DFT results

Y2InGa2Sb5 (I4mm)
functional: DFT-r2SCAN
remark: doubtful
density of electronic states g(E) within roughly 0.2 eV on either side of the Fermi level: 0.409 states/eV per atom

CrRh2In (I4/mmm)
functional: DFT-PBEsol
volumetric mass density: 10.54 g/cc
mean nearest-neighbor separation: 2.701 Å
a-axis length: 4.059 Å
c: 7.129 Å
In-site bond length averaged over the 12 nearest neighbours: 2.757 Å

Ta3SiC (Cmcm)
functional: DFT-r2SCAN
mean atomic volume: 14 Å3/atom

PtRuCu2Al6 (P3m1)
functional: GAM
density of electronic states g(E) within roughly 0.2 eV on either side of the Fermi level: 0.283 states/eV per atom

Ba4Zr3Se10 (I4/mmm)
functional: evGW@r2SCAN
calculated smallest direct gap: 1.162 eV

Mg2CdZnO4 (P3m1), -1.2% biaxial strain in the (0001) plane
functional: PBEsol+D4
mean atomic volume: 13 Å3/atom

LaIr2Zn2 (I4/mmm)
functional: rev-vdW-DF2
mean atomic volume: 19 Å3/atom

Ni3Pd2Al (C2/m)
functional: DFT-r2SCAN
mean atomic volume: 12 Å3/atom

TaNbW2Co8 (P3m1)
functional: PBEsol+DMFT
largest long-lived d-shell local moment in the paramagnetic state: 0.288 Bohr magnetons
maximum short-time (τ = 0) d-shell moment: 1.737 Bohr magnetons
effective mass enhancement: 1.364

RePd5Sn (P4/mmm)
functional: PET-OMat-S (machine-learned potential)
formation energy per atom: -0.1 eV/atom

Mn2RuAuSb2 (P-4m2)
functional: DFT-r2SCAN
net spin moment: 1.3 μ_B/atom

TaPt6Sn (P4/mmm), (001) in-plane biaxial strain of -3%
functional: DFT (LDA)
density of electronic states g(E) within roughly 0.2 eV on either side of the Fermi level: 0.617 states/eV per atom